Calculated properties

Formula & Symmetry & Case & Method & RPBE formation energy with respect to the mixture of competing phases [meV atom⁻¹] \\
\hline
K$_{2}$AgF$_{6}$ & No. 12 & compare: mixture & RPBE against the same mixture & -15 \\
NaPbF$_{3}$ & No. 161 & compare: mixture & RPBE against the same mixture & -19 \\
Sc$_{3}$Pt$_{3}$AlSi$_{2}$ & No. 189 & compare: mixture & RPBE against the same mixture & 19 \\
YTaN2 & P63/mmc & compare: mixture & RPBE against the same mixture & 20 \\
luzonite (Cu$_{3}$AsS$_{4}$) & - & compare: mixture & RPBE against the same mixture & 21 \\
KAu$_{3}$Se$_{2}$ & No. 164 & compare: mixture & RPBE against the same mixture & -101 \\
Ni$_{2}$Mo$_{3}$O$_{8}$ & No. 186 & compare: mixture & RPBE against the same mixture & -64 \\
Li$_{2}$Cr$_{2}$Si$_{2}$O$_{11}$ & No. 1 & compare: mixture & RPBE against the same mixture & 13 \\
Hf$_{2}$S & No. 194 & compare: mixture & RPBE against the same mixture & -40 \\
VCo5Pt2 & Amm2 & compare: mixture & RPBE against the same mixture & 14 \\
CeMgF$_{6}$ & No. 225 & compare: mixture & RPBE against the same mixture & -61 \\
YPt$_{2}$Al & No. 194 & compare: mixture & RPBE against the same mixture & 13 \\
K4NbSb3O12 & R-3m & compare: mixture & RPBE against the same mixture & 29 \\
rhombohedral LaGaO$_{3}$ & No. 167 & compare: mixture & RPBE against the same mixture & 73 \\
NaO$_5$SiV & C2/c, no. 15 & compare: mixture & RPBE against the same mixture & 188 \\
PtBe$_{2}$ & No. 70 & compare: mixture & RPBE against the same mixture & -29 \\
Rb$_{2}$MoSe$_{4}$ & No. 62 & compare: mixture & RPBE against the same mixture & -57 \\
CsGeF$_{3}$ & No. 160 & compare: mixture & RPBE against the same mixture & 5 \\
Y$_{2}$Pt$_{3}$Si & No. 2 & compare: mixture & RPBE against the same mixture & 32 \\
BiGaO$_{3}$ & No. 8 & compare: mixture & RPBE against the same mixture & 38 \\
Ba$_{2}$SrV$_{2}$O$_{8}$ & No. 166 & compare: mixture & RPBE against the same mixture & 11 \\
TaCo2Ni7 & P4/nmm & compare: mixture & RPBE against the same mixture relaxed again & 27 \\
Pr$_{5}$Pt$_{3}$Au & No. 193 & compare: mixture & RPBE against the same mixture & 128 \\
BaLu$_{2}$ZnO$_{5}$ & No. 62 & compare: mixture & RPBE against the same mixture & 62 \\
Li$_{7}$Rh & No. 53 & compare: mixture & RPBE against the same mixture & 18 \\
Ba$_{2}$NdBiO$_{6}$ & No. 14 & compare: mixture & RPBE against the same mixture & -36 \\
Ho4OsZn3 & Im-3m & compare: mixture & RPBE against the same mixture & 42 \\
La$_{2}$PtGe$_{6}$ & No. 38 & compare: mixture & RPBE against the same mixture & 72 \\
LaWO3N & Cc & compare: mixture & RPBE against the same mixture & 9 \\
TaNbS$_{2}$Cl$_{6}$ & No. 2 & compare: mixture & RPBE against the same mixture & 21 \\
Cd(OH)Cl·4H$_{2}$O & No. 1 & compare: mixture & RPBE against the same mixture & 10 \\
NiScAsO$_{6}$ & No. 149 & compare: mixture & RPBE against the same mixture & -22 \\